DFT results

formula  space group  method  result
rhombohedral Ca1 F6 Rb4  #167  r2SCAN meta-GGA  conduction-band density-of-states effective mass 0.54 m₀; conduction-band effective DOS at 300 K 1e+19 cm^-3; E_CB2 − E_CB1 1.42 eV; effective hole mass 42 m₀; density-of-states mass md* for holes 23 m₀; NV (300 K) 2.7e+21 cm^-3
rhombohedral F6 Li1 Pu1  #148  r2SCAN meta-GGA  conduction-band density-of-states effective mass 46 m₀; conduction-band effective DOS at 300 K 7.9e+21 cm^-3; E(next same-spin CB) − E(lowest CB) 0.67 eV; energy of the opposite-spin conduction band minimum above the CBM 0.33 eV; effective hole mass 46 m₀; density-of-states mass md* for holes 27 m₀
orthorhombic Ag1 O4 Re1  #31  r2SCAN meta-GGA  conduction-band density-of-states effective mass 4.9 m₀; conduction-band effective DOS at 300 K 2.7e+20 cm^-3; E_CB2 − E_CB1 0.00 eV; effective hole mass 3.1 m₀; density-of-states mass md* for holes 3.1 m₀; NV (300 K) 1.4e+20 cm^-3
trigonal H1 I2 Rb3  #164  r²SCAN+rVV10  conduction-band density-of-states effective mass 0.43 m₀; conduction-band effective DOS at 300 K 7.1e+18 cm^-3; E_CB2 − E_CB1 1.06 eV; effective hole mass 11 m₀; density-of-states mass md* for holes 14 m₀; NV (300 K) 1.3e+21 cm^-3